{"compound": "sodium silver chromium chloride NaAgCrCl6", "space_group": "C2, no. 5", "method": "r2SCAN+U", "mean atoms-in-molecules (AIM) basin volume for Na [Å3]": 9.9, "mean atoms-in-molecules (AIM) basin volume for Ag [Å3]": 16.8, "mean atoms-in-molecules (AIM) basin volume for Cr [Å3]": 9.2, "mean atoms-in-molecules (AIM) basin volume for Cl [Å3]": 29.9}